Computed values

one Ta solute atom at a top-plane substitutional site of the Ir(211) stepped surface
functional: rev-vdW-DF2
height of Ta relative to the top atomic plane of the clean surface: 0.06 angstrom
Ta displacement from the ideal lattice site: 0.11 angstrom
minimum Ta–Ir interatomic distance: 2.62 angstrom
QTAIM charge of Ta: 1.34 e
largest atomic displacement in the host lattice: 0.05 angstrom